Simulation summary

* encounter complex for gas-phase conversion of BBr2CH3 and Al(CH3)3 into BBr(CH3)2 and Al(CH3)2Br by ligand exchange, in the singlet electronic state: ωB97X-D3(BJ) B-Al Mayer bond order (additional bond between the two reactants) 0.26, total Hirshfeld charge on the first reactant's atoms -0.22 e